r2SCAN on r2SCAN+rVV10 geometries predicts that a surface Mo atom (bonded to 10 Mo, and to Cl of the adsorbate; level with the adsorbate-free surface's top heavy atom; one of 2 alike) beside intact adsorbed AlCl3 on uncovered (110) face of molybdenum (coverage 0.89 per nm²) (remark: at best metastable, as a reacted form is lower) has a Bader charge on Mo in the ground state of 0.15 e, a Bader charge of Mo with the core hole (hole charge included) of -0.28 e and a peak-to-peak variation of the initial-state molybdenum 3d5/2 shift among like atoms of 0.07 eV.
HSE06 at r2SCAN's lattice predicts that the (Si_Hf + Ta_Hf) complex in baddeleyite-type HfO₂ (charge +1, C1 symmetry) has an interatomic distance d_Si–O from the defect Si, averaged over 3 adjacent O atoms of 1.661 Å.
RPBE//rev-vdW-DF2 gives adsorbed CF₃ on W(110) (remark: the same calculation in rev-vdW-DF2 missed its lab check; some starts fell apart, so it may be short-lived) a ΔE_f (vs. HF(g), CH₄(g), H₂(g)) of 2.89 eV.
DFT (r2SCAN) gives interstitial O at the coincidence interface of Al-terminated θ-CuAl2(001) with Ti(0001) (most stable interstitial site, one solute atom per 1.08 nm², matched at 3:15 surface cells, rotated by 15°, Ti strained by 0.1% and -3.6%) (remark: not checked against measurements; an idealized interface, with no sites tried inside the Ti; the partner has distorted; the host has moments that may be an artifact; the interface was relaxed in a higher electronic state) an E_segr vs interstitial solute in bulk CuAl₂ (<0 = bound) of -1.25 eV.
rev-vdW-DF2 gives an ordered monolayer of the aminosilane C15H35NSi (O-H* + R-SiMe2(NMe2) → O-SiMe2R* + HNMe2, R = undecyl) on hydroxylated α-Al₂O₃(0001) slab with 15.3 bridging OH per nm² of surface (2.56 molecules per nm², 2 per cell) (remark: not checked against measurements) a reaction energy per molecule relative to the uncoated surface and gas-phase molecules (negative = favorable) of -1.04 eV and an areal reaction energy ΔE/A (uncoated surface and gas as reference, ΔE < 0 favorable) of -2.7 eV/nm².
ωB97M-V/C-PCM//B3LYP-D4 predicts that the aqueous cleavage of the Si-H bond of SiH(SiH3)2-H (a cluster model of silicon) by OH⁻ (4 further explicit waters, etchant at 1 mol/L, an alternative to the lowest path found, associative path) (remark: this method missed its lab check) has a ΔG‡ at 25 °C (maximum rise in G from the reactants or any prior minimum) of 72.9 kJ/mol.
DFT (r2SCAN) gives an O atom (bonded to 3 In and 1 Zn at 2.12 to 2.20 Å) in amorphous InGaZnO_x (In/Ga/Zn molar ratio 5/1/3) (defect-free, quenched sample 1) (remark: such values missed their lab check; a learned potential made the glass) a ¹⁷O NMR quadrupolar coupling parameter C_Q of 2.90 MHz and a η_Q of 0.66.
RPBE//rev-vdW-DF2 predicts that cyclo[C(CH)CHCHCHCH] adsorbed on Ni-terminated δ-Ni2Si(100) (axes b < a < c) (remark: the same calculation in rev-vdW-DF2 missed its lab check) has an energy of formation from CH₄(g) and H₂(g) of 7.95 eV.
LAK on r2SCAN geometries gives a Zn atom (neighbours O at 1.94, 1.98 and 2.04 Å; H at 1.72 Å; nearest metal Zn at 2.60 Å; 1.72 Å from the defect) at interstitial H (charge -1; as H on metal; nearest metals Zn at 1.7 Å, Zn at 1.8 Å, Zn at 2.5 Å, Zn at 2.6 Å and Zn at 3.0 Å) in amorphous In-Zn-O with In:Zn = 1:3 (remark: such values missed their lab check; a learned potential made the glass; usually not the lowest form at this charge; includes a lasting rearrangement of the glass) a ⁶⁷Zn quadrupole coupling constant (C_Q) of -15.1 MHz and a η_Q of 0.80.
rev-vdW-DF2 gives the reaction CH3C* → CH3* + C* on Si-terminated TiSi(210) (axes b < c < a) a breaking C–C bond length in the transition state of 2.45 Å, an imaginary frequency of the transition state (magnitude, rigid slab) of 234 1/cm, a transition-state net Bader charge of the adsorbate of -1.84 e and a zero-point energy contribution to the forward activation barrier of -0.09 eV.
ωB97M-V//ωB97X-D3(BJ) predicts that the gas-phase dissociation InMe(NCO)⁺ → InMe + NCO⁺ (remark: not checked against measurements) has a ΔE of dissociation at 0 K of 7.31 eV.
r2SCAN+rVV10 gives a single Pt atom adsorbed on clean TiN(100) a shortest interatomic distance to Ti at the equilibrium adsorption site (lowest in energy) of 2.49 Å, a z_ad − z_top(clean) at the lowest-energy site of 2.08 Å, a net Bader charge at the lowest-energy adsorption site of -0.82 e and a size of the adatom's Hirshfeld spin moment at its lowest-energy binding site of 0.00 Bohr magnetons.